When B7N3P3As in Imm2 (+2.4% uniaxial strain along [001], other dimensions held) is calculated with GFN1-xTB (tight binding), the ΔE vs. the undeformed cell is 6.861 meV atom⁻¹ and the stress along the uniaxial loading direction (positive for tension) is 9.627 GPa.